Simulation summary

With DFT (r2SCAN), we obtain for NaRhPbH6 (space group F-43m) a ρ of 5.58 g/cm3, an energy above the convex hull of competing phases of 33 meV atom⁻¹ and a cohesive energy (E_coh) of 2.75 eV atom⁻¹.

With DFT (r2SCAN), we obtain for LiRuAs (space group P4/nmm) an electrical resistivity due to phonon scattering at room temperature in the direction of highest conductivity, calculated with r²SCAN of 16.13 μΩ-cm, a maximum-to-minimum directional resistivity ratio from the r²SCAN functional of 13.38, a phonon-limited resistivity at 77 K from the Ziman formula (r2SCAN) of 3.33 μΩ-cm, a temperature coefficient of the phonon-limited resistivity at room temperature in r2SCAN of 0.37 % per K, an electron transport lifetime τtr at room temperature (Drude model, r2SCAN) of 21.1 fs and a Drude plasma frequency calculated with r2SCAN of 3.15 eV.

Calculations on CuTeI (space group P2_1/c) with hybrid DFT (HSE06) yield a calculated smallest direct gap of 0.88 eV. In the lab, CuTeI (I41/amd) shows an optical gap of 1.4 eV (single crystal, 298 K, spectral reflectance).

Calculations on Ca2ZnGa2 (space group Cmcm) with r²SCAN+rVV10 yield a maximum plasma frequency over all directions of 6.71 eV and a ħω_p,max − ħω_p,min of 5.47 eV.

Calculations on strontium hexafluorosilicate (space group R-3m) with r²SCAN+rVV10 yield a ρ of 4.18 g/cm3, an energy above the convex hull of competing phases of -131 meV atom⁻¹ and a cohesive energy (E_coh) of 5.37 eV atom⁻¹.

Calculations on lanthanum calcium borate (space group C2) with at 0 K, r²SCAN yield a largest component of the clamped Pockels tensor of 1.60 pm/V, a max. n³r^S/ε (ε parallel to the field) of 0.96 pm/V and a clamped (n³r)_max of 8.0 pm/V.

With DFT-PBEsol, we obtain for SrMg2Cd2 (space group I4/mmm) an atomic volume of 26.5 A^3/atom.

Calculations on NH4GaH3Br (space group P63mc) with DFT (r2SCAN) yield a Vzz(Ga) of 28.15 10²¹ V/m², a ηQ(Ga) of 0.00, a ⁶⁹Ga NQR frequency of 58.20 MHz and a ⁶⁹Ga quadrupolar coupling constant CQ of 116.4 MHz.